Within AMSET in r²SCAN, orthorhombic ZnSiP2 [Pca2_1] (temperature: 300, carriers: electrons, doping: 19) is found to have an n-type Seebeck coefficient S (10¹⁹ cm⁻³, 300 K, AMSET) of -276 μV/K.